Calculated properties

| Compound | Space group | Functional | Atomic volume [Å^3/atom] |
|---|---|---|---|
| Ce₃Th₄O₁₄ | C2/m | r²SCAN+rVV10 | 14.0 |